| formula | space group | system | method | remark | result |
|---|---|---|---|---|---|
| Si(100)(2×1)-Cl, one Cl atop each dimer atom | - | etch step (*Si)2(*SiCl)Si• + CH3Cl(g) → (*Si)2(*SiCl)SiCl + CH3(g) (the dangling bond taking Cl from CH3Cl), surface unit cell of 1.18 nm² | transition-state theory on RPBE//r²SCAN+rVV10 | r2SCAN+rVV10 missed its lab check on barriers; semilocal DFT tends to lower or remove radicals' barriers | base-10 logarithm of the forward rate per unoccupied site in s⁻¹, from the gas at 1 Torr, 25 °C -4.7; base-10 logarithm of the forward rate per unoccupied site in s⁻¹, from the gas at 1 Torr, 250 °C -1.5; base-10 logarithm of the forward rate per unoccupied site in s⁻¹, from the gas at 1 Torr, 600 °C 0.5 |
| B-F bond rupture in [B(OH)2F-F]⁻ by H3O⁺ attack (aqueous acid hydrolysis) | - | microsolvated by 3 additional H2O, c(etchant) = 1 mol/L, dissociative path | DLPNO-CCSD(T)/CBS//B3LYP-D4 plus ωB97M-V/SMD solvation | this method missed its lab check; the change with temperature is unreliable | log10 of the reaction rate per bond in 1/s from the Eyring equation at 80 °C with 1 M etchant 3.9; log10 of the reaction rate per bond in 1/s from the Eyring equation at 160 °C with 1 M etchant 3.8 |
| GaMe3 adsorbed on bare amorphous InGaZnO4 | - | molecular adsorption, coverage 0.86 nm⁻² | r²SCAN+rVV10 | one small patch, and a learned potential made the glass; at best metastable, as a reacted form is lower in r2SCAN+rVV10 | net QTAIM charge of the adsorbate 0.12 e; change in vacuum level on adsorption -0.39 eV |
| the aqueous cleavage of the Si-O bond of Si(OSiH3)2(OCH3)-OSiH3 (a cluster model of SiO2) by water | - | 3 further explicit waters, in pure water, associative path | ωB97M-V/SMD//B3LYP-D4 | this method missed its lab check; in ωB97M-V/SMD it lies below a neighboring minimum, so is no barrier from that side | Gibbs energy ΔG of transition state 2 (transfer of hydrogen) relative to the infinitely separated reactants at 25 °C 82.0 kJ/mol; free energy of the H-transfer transition state TS3 relative to the isolated reactants at 25 °C 78.0 kJ/mol; relative Gibbs energy of TS4 (Si-O bond breaking, 25 °C, separated reactants set to zero) 71.6 kJ/mol |
| Rh3Ga5 | No. 2 | r2SCAN-relaxed structure, a < b < c | hybrid DFT (HSE06) | - | ⟨vF⟩ 4.05 ×10⁵ m/s |
| Σ5 (310)[001] symmetric tilt CSL boundary in L1₂ Al3Sc with Al substituted by Cu | - | solute swapped for an Al atom 1.9 Å from the plane of the boundary, one per 1.06 nm² of boundary area | DFT (r2SCAN) | not checked against measurements | segregation energy E_seg (zero: solute substituting in bulk Al3Sc, negative: bound) -0.32 eV |
| aqueous reaction SiF3-N(SiH3)2 + H2F3⁻ (Si–N scission, SiN_x cluster model) | - | explicit solvation by 3 further H2O, 1 mol dm⁻³ etchant, by an associative mechanism | LC-ωPBE-D3(BJ)/SMD//B3LYP-D4 | this method missed its lab check | Int3 adduct free energy vs. free reactants (25 °C) -58.1 kJ/mol; G(product complex) − G(separated reactants) at 25 °C -62.1 kJ/mol |
| bare W(110) | - | reaction Hf(OtBu)4 → Hf(OtBu)3* + OtBu* (Hf(OtBu)4 = tetrakis(tert-butoxo)hafnium) at a full inhibitor layer of butanal (bound by butanal → C4H7O* + ½ H2; 4.0 per nm²), less one molecule per cell,, 1.48 nm² cell | r²SCAN+rVV10 | not checked against measurements | energy change of reaction from isolated reactants to adsorbed products 0.01 eV |